Computed values

Crystal  Case  Functional  Remark  Result
W(110) surface covered by half a monolayer of oxygen on triply coordinated sites in a (2×1) pattern  reaction Ru(tmm)(CO)3 → Ru(CO)3* + tmm* (Ru(tmm)(CO)3 = tricarbonyl(trimethylenemethane)ruthenium), 1.13 nm² supercell  optB88-vdW//r²SCAN+rVV10  r2SCAN+rVV10 missed its lab check on barriers; a structure isn't fully relaxed; the saddle covers only part of the step; the saddle may be that of another motion  apparent activation energy relative to the separated reactants 0.09 eV
a-Si3N4 slab terminated by NH2 (4.3 nm⁻²) and NH (4.3 nm⁻²)  reaction N-H* + Mn(EtCp)2 → N-Mn(EtCp)* + EtCpH (Mn(EtCp)2 = bis(ethylcyclopentadienyl)manganese), 1.16 nm² supercell  rev-vdW-DF2//r²SCAN+rVV10  not checked against measurements; its edge-sharing tetrahedra may be unusually reactive; one patch of a glass that a learned potential made; the gas's spin state is unsure; the slab has a lower form  reaction energy before product desorption, relative to the separated reactants -1.02 eV; ΔE, separated reactants → separated products -0.29 eV
model native oxide of Mo: a-MoO3, 4.1 OH nm⁻²  reaction O-H* + MoO2Cl2 → O-MoO2Cl* + HCl at a full inhibitor layer of pyridine (bound by pyridine → C5H4N* + H*; 2.0 per nm²), 1.46 nm² slab cell, gas phase at 10 Pa  transition-state theory on HSE06-D3(BJ)//r²SCAN+rVV10  not checked against measurements; a structure isn't fully relaxed; from a constrained structure, not a true saddle; its electronic state is in doubt; one patch of a glass that a learned potential made; with estimated vibrations  common logarithm of the net per-site reaction rate in s⁻¹ at 250 °C, competition from other reactions ignored 4.2; common logarithm of the net per-site reaction rate in s⁻¹ at 400 °C, competition from other reactions ignored 4.1; common logarithm of the net per-site reaction rate in s⁻¹ at 550 °C, competition from other reactions ignored 3.7
pristine Pt(111)  reaction Ru(tmm)(CO)3 → Ru(tmm)(CO)2* + CO* (Ru(tmm)(CO)3 = tricarbonyl(trimethylenemethane)ruthenium) at a full inhibitor layer of butylphosphonic acid (bound by BuPO3H2 → PC4H10O3* + ½ H2; 4.8 per nm²), 1.67 nm² supercell  rev-vdW-DF2//r²SCAN+rVV10  not checked against measurements; from a constrained structure, not a true saddle; the inhibitors move aside, over an unknown barrier  apparent activation energy relative to the separated reactants 3.18 eV; Ea from the adsorbed state 3.48 eV; increase in TS energy caused by the inhibitor, relative to the uninhibited surface, each at its best site 6.18 eV
Cu2O(100) with 5.6 bridging OH per nm² (a model of copper's native oxide)  reaction C2H5O* + H2O → EtOH + OH* at a full inhibitor layer of ethanol (bound by EtOH + OH* → C2H5O* + H2O; 5.6 per nm²), 1.43 nm² cell, gas at 10 Pa  transition-state theory on optB88-vdW//r²SCAN+rVV10  r2SCAN+rVV10 missed its lab check on layers' densities and losses  Arrhenius activation energy Ea with the adsorbed state as initial state, T = 250 °C 0.80 eV; log10 of the rate constant from the adsorbed state in s⁻¹ at 250 °C 4.2; decadic logarithm of the reverse reaction rate constant, k in s⁻¹, at 250 °C 9.6; log10 γ (γ = reaction probability per collision) at 250 °C -10.8
bare c-TaN(100) (distorted)  tetrakis(ethylmethylamido)hafnium adsorbed, 1.54 nm² slab cell, gas phase at 10 Pa  transition-state theory on r²SCAN+rVV10  not checked against measurements; a structure isn't fully relaxed; the ideal slab's distortion is peculiar to this cell  log10(θ) at adsorption-desorption equilibrium for the intact molecule, 250 °C, reactions ignored 0.0
non-crystalline RuO2 skin on Ru(0001) carrying 3.8 OH groups per nm² (native oxide of ruthenium, modelled)  reaction [C4H12NSi]* + Ru(EtCp)2 → EtCp* + [C4H12NSi]Ru(EtCp)* (Ru(EtCp)2 = bis(ethylcyclopentadienyl)ruthenium) at a full inhibitor layer of bis(dimethylamino)dimethylsilane (bound by SiMe2(NMe2)2 + H* → SiC4H12N* + C2H7N; 1.9 per nm²), less one molecule per cell,, 1.57 nm² slab cell, gas phase at 10 Pa  transition-state theory on rev-vdW-DF2//r²SCAN+rVV10  not checked against measurements; a structure isn't fully relaxed; from a constrained structure, not a true saddle; its electronic state is in doubt; one patch of a glass that a learned potential made; the final products' energy is unknown; with estimated vibrations  common logarithm of the net per-site reaction rate in s⁻¹ at 150 °C, competition from other reactions ignored -51.1; common logarithm of the net per-site reaction rate in s⁻¹ at 250 °C, competition from other reactions ignored -41.5; common logarithm of the net per-site reaction rate in s⁻¹ at 350 °C, competition from other reactions ignored -35.0
a-HfO2 with an OH site density of 6.7 sites/nm²  reaction O-H* + HfCpCl3 → O-HfCl3* + CpH (HfCpCl3 = trichloro(cyclopentadienyl)hafnium) at a full inhibitor layer of (dimethylamino)trimethylsilane (bound by SiMe3(NMe2) + H* → SiC3H9* + C2H7N; 2.5 per nm²), 1.19 nm² slab cell, gas phase at 10 Pa  transition-state theory on optB88-vdW//r²SCAN+rVV10  not checked against measurements; one patch of a glass that a learned potential made; with estimated vibrations  common logarithm of the net per-site reaction rate in s⁻¹ at 150 °C, competition from other reactions ignored -11.8; common logarithm of the net per-site reaction rate in s⁻¹ at 250 °C, competition from other reactions ignored -10.1; common logarithm of the net per-site reaction rate in s⁻¹ at 350 °C, competition from other reactions ignored -9.0
methylated amorphous SiO2 (a model of SiOCH), with 2.8 Si-CH3 and 1.4 OH per nm², carrying the product of O-H* + Ru(EtCp)(NC4H4) → O-Ru(EtCp)* + pyrrole  reaction Ru(EtCp)* + H2 → RuH(EtCp)* + H* (with that H on an atom that held the fragment), 1.45 nm² slab cell, gas phase at 10 Pa  transition-state theory on HSE06-D3(BJ)//r²SCAN+rVV10  not checked against measurements; one patch of a glass that a learned potential made; the product can fall back, so it assumes a further step that takes 1 s; the reference surface relaxed to a lower form; the slab may have a lower form  common logarithm of the net per-site reaction rate in s⁻¹ at 150 °C, competition from other reactions ignored -15.2; common logarithm of the net per-site reaction rate in s⁻¹ at 250 °C, competition from other reactions ignored -14.3; common logarithm of the net per-site reaction rate in s⁻¹ at 350 °C, competition from other reactions ignored -13.6; common logarithm of the net per-site reaction rate in s⁻¹ at 450 °C, competition from other reactions ignored -13.2
w-CoO(0001) with a bridging OH density of 5.7 × 10¹⁴ cm⁻² (Co native oxide model)  tricarbonyl(trimethylenemethane)ruthenium adsorbed on a full inhibitor layer of butylphosphonic acid (bound by BuPO3H2 → PC4H10O3* + H*; 2.8 per nm²), less one molecule per cell,, 1.40 nm² slab cell, gas phase at 10 Pa  transition-state theory on rev-vdW-DF2//r²SCAN+rVV10  not checked against measurements; this method nearly closes the oxide's gap; with estimated vibrations  log10(θ) at adsorption-desorption equilibrium for the intact molecule, 250 °C, reactions ignored -6.4
clean TiN(100) surface  reaction Ru(EtCp)(NC4H4) → C11H12NRu* + H* (by C-H scission, on the surface's metal atoms; Ru(EtCp)(NC4H4) = (ethylcyclopentadienyl)(pyrrolyl)ruthenium) at a full inhibitor layer of acetylacetone (enol) (bound by Hacac → C5H7O2* + ½ H2; 3.4 per nm²), 1.78 nm² slab cell, gas phase at 10 Pa  transition-state theory on r²SCAN+rVV10  not checked against measurements; from a constrained structure, not a true saddle; its electronic state is in doubt; with estimated vibrations  Arrhenius activation energy Ea with the adsorbed state as initial state, T = 250 °C 4.61 eV; log10(ν / s⁻¹) of the reaction out of the adsorbed state at 250 °C 13.1; log10 of the rate constant from the adsorbed state in s⁻¹ at 250 °C -31.3
bare Cu(110)  tricarbonyl(trimethylenemethane)ruthenium adsorbed on a full inhibitor layer of aniline (bound by aniline → C6H6N* + ½ H2; 3.7 per nm²), less one molecule per cell,, 1.08 nm² cell, gas at 10 Pa  transition-state theory on r²SCAN+rVV10  not checked against measurements; with estimated vibrations  log10(θ) at adsorption-desorption equilibrium for the intact molecule, 250 °C, reactions ignored -6.7
bare Ru(0001)  (cyclopentadienyl)tris(dimethylamido)hafnium adsorbed on a full inhibitor layer of 1-octanethiol (bound by OctSH → C8H17S* + ½ H2; 5.7 per nm²), 1.57 nm² cell, gas at 10 Pa  transition-state theory on rev-vdW-DF2//r²SCAN+rVV10  not checked against measurements; with estimated vibrations  log10(θ) at adsorption-desorption equilibrium for the intact molecule, 250 °C, reactions ignored -11.9
a-Al2O3 with an OH site density of 7.2 sites/nm²  reaction O-H* + AlMe2(OiPr) → O-AlMe2* + iPrOH (AlMe2(OiPr) = isopropoxodimethylaluminium) at a full inhibitor layer of (dimethylamino)trimethylsilane (bound by SiMe3(NMe2) + H* → SiC3H9* + C2H7N; 2.7 per nm²), 1.11 nm² slab cell, gas phase at 10 Pa  transition-state theory on rev-vdW-DF2//r²SCAN+rVV10  not checked against measurements; one patch of a glass that a learned potential made; the slab has a lower form; the top may be a constrained point on the way into the layer; with estimated vibrations  log10 of the rate constant from the adsorbed state in s⁻¹ at 250 °C 3.2; decadic logarithm of the reverse reaction rate constant, k in s⁻¹, at 250 °C 3.6; log10 γ (γ = reaction probability per collision) at 250 °C -8.9
Ge(100)-(2×1):H with one H per dimer atom  reaction Si2H6 → SiH2(SiH3)* + H*, 1.28 nm² supercell  rev-vdW-DF2//r²SCAN+rVV10  not checked against measurements  reaction energy before product desorption, relative to the separated reactants -0.25 eV
pristine Co(0001)  MoO2Cl2 adsorbed on a full inhibitor layer of butylphosphonic acid (bound by BuPO3H2 → PC4H10O3* + ½ H2; 5.4 per nm²), less one molecule per cell,, 1.47 nm² supercell  rev-vdW-DF2//r²SCAN+rVV10  not checked against measurements; it binds more strongly between the inhibitors  E_ads of the molecule (negative = bound) -0.67 eV
pristine Mo(110)  inhibitor layer of benzenethiol (bound by PhSH → C6H5S* + ½ H2), 1.54 nm² supercell  RPBE//r²SCAN+rVV10  r2SCAN+rVV10 missed its lab check on layers' densities and losses  ΔE per molecule added, θ = 0 → 0.7 nm⁻² -2.66 eV
AlN(0001), with NH2 on three in four of the top Al atoms and NH3 on the rest, carrying the product of Mo(PhEt)2 → Mo(PhEt)* + PhEt  reaction Mo(PhEt)* + H2 → Mo(H2)* + PhEt (with the co-reactant's H-H bond parted), 1.00 nm² slab cell, gas phase at 10 Pa  transition-state theory on optB88-vdW//r²SCAN+rVV10  not checked against measurements; a lower path may exist; from a constrained structure, not a true saddle; its electronic state is in doubt; the polar slab has an unscreened field; the precursor's own reaction is doubtful; with estimated vibrations  Arrhenius activation energy Ea with the adsorbed state as initial state, T = 250 °C 1.16 eV; log10 of the rate constant from the adsorbed state in s⁻¹ at 250 °C 0.5; log10 γ (γ = reaction probability per collision) at 250 °C -15.8
hydroxylated monoclinic ZrO2(-111), with 4.5 bridging OH per nm², carrying the product of Ru(C6H6)(chd) → Ru(C6H6)* + chd  reaction Ru(C6H6)* + H2 → Ru(H2)* + C6H6 (with the co-reactant's H-H bond parted), 1.33 nm² slab cell, gas phase at 10 Pa  transition-state theory on ωB97M-V//r²SCAN+rVV10  not checked against measurements; a lower path may exist; the adsorbed product is no minimum  common logarithm of the net per-site reaction rate in s⁻¹ at 150 °C, competition from other reactions ignored -9.7; common logarithm of the net per-site reaction rate in s⁻¹ at 250 °C, competition from other reactions ignored -6.6; common logarithm of the net per-site reaction rate in s⁻¹ at 350 °C, competition from other reactions ignored -4.6; common logarithm of the net per-site reaction rate in s⁻¹ at 450 °C, competition from other reactions ignored -3.2
H-terminated Si0.5Ge0.5(100)-(2×1) (one H per dimer atom)  reaction Ge-H* + Si3H8 → Ge-SiH2(SiH3)* + SiH4, 1.22 nm² supercell  r²SCAN+rVV10  not checked against measurements; one random arrangement of the alloy  reaction energy before product desorption, relative to the separated reactants -0.65 eV; ΔE, separated reactants → separated products -0.52 eV; gaseous product desorption energy 0.14 eV
(OH + H)/Si(100)-(2×1) (1 OH and 1 H per dimer, all OH on the same side of the row)  tricarbonyl(2,3-dimethylbutadiene)ruthenium adsorbed, 1.18 nm² supercell  HSE06-D3(BJ)//r²SCAN+rVV10  not checked against measurements  E_ads of the molecule (negative = bound) -0.73 eV
bare TiC(100) vs. amorphous HfO2 (6.7 OH nm⁻²)  initial uptake of tetrakis(dimethylamido)hafnium with no inhibitor, 10 Pa precursor partial pressure  transition-state theory on r²SCAN+rVV10 (no better than guessing on published processes)  this method missed its lab check on sticking probabilities; first steps on ideal surfaces, not a film's selectivity; one patch of a glass that a learned potential made; this approach missed its lab check on selectivity; uptake on TiC(100) may be too high  base-10 logarithm of the TiC(100)-to-HfO2 uptake rate ratio at 150 °C 0.0; base-10 logarithm of the TiC(100)-to-HfO2 uptake rate ratio at 250 °C 0.0
clean NiAl(110) surface  bis(ethylcyclopentadienyl)ruthenium adsorbed on a full inhibitor layer of aniline (bound by aniline → C6H6N* + ½ H2; 4.3 per nm²), less one molecule per cell,, 0.92 nm² supercell  transition-state theory on rev-vdW-DF2//r²SCAN+rVV10  not checked against measurements; crowded by its periodic images; with estimated vibrations  Arrhenius parameter Ea of molecular desorption at 250 °C 0.66 eV; log10 of the rate coefficient for molecular desorption in s⁻¹ at 150 °C 10.4; log10 of the rate coefficient for molecular desorption in s⁻¹ at 250 °C 11.9; log10 of the rate coefficient for molecular desorption in s⁻¹ at 350 °C 12.9